First-principles data

Calculations on Al2 Ga1 In1 S2 Se2 (No. 1) with LDA (remark: doubtful: it includes the strain energy of another functional's geometry) yield an energy relative to the Cm order with 0% unlike pairs of -3.637 meV/atom.